formula, case, method, "length of the Si–Br bond formed in the reaction, in the product geometry [Å]"
Si(100)-(2×1) passivated with one F per dimer atom (two per dimer), "etch step (*Si)2(*SiF)Si• + HBr(g) → (*Si)2(*SiF)SiBr + H(g) (the dangling bond taking Br from HBr), in-plane supercell area: 1.18 nm2", r2SCAN+rVV10, 2.22